[GFN1-xTB (tight binding)] GeSiC [Ima2], at 9 GPa (remark: doubtful: it relaxed to a cell whose proportions differ from the given one's by over 8%): density of states within about 0.2 eV of the Fermi level = 0.309 states/eV per atom
[PET-OMat-S (machine-learned potential)] AsCdNi5 [P4/mmm, tetragonal]: elastic constant C44 = 59.45 GPa, Poisson's ratio (Hill average) = 0.357, longitudinal speed of sound in a polycrystal = 4.976 km/s, transverse speed of sound in a polycrystal = 2.343 km/s, elastic Debye temperature = 332.8 K
[HSEsol+SOC] Mo2Nb4Ta3 [P-3m1, trigonal], at 4 gigapascals: volume = 17 Å³/atom
[MACE-MPA-0 (machine-learned potential)] CoCuNb4W2 [R-3m, rhombohedral]: volume = 16 Å³/atom
[r2SCAN] Au2In3Sc2 [C2/m, monoclinic]: volume = 22 Å³/atom
[HSE06] ordered Ta0.125Nb0.875 [Immm, orthorhombic]: density of states within about 0.2 eV of the Fermi level = 1.216 states/eV per atom
[mTASK] AgZr2 [Cmmm, orthorhombic]: density of states within about 0.2 eV of the Fermi level = 1.267 states/eV per atom
[r2SCANh] Cu2CrSe4 [I-42m], +2% uniaxial strain along [001], other dimensions held: calculated smallest direct gap = 0.990 eV